DFT results

According to SCAN, ordered Al0.125In0.5Ga0.375N (P-4, No. 81) (remark: doubtful: it includes the strain energy of another functional's geometry) has a ΔH_mix relative to In5Ga3N8 (P-4) and Al5Ga3N8 (P-4) of 19.79 meV atom⁻¹.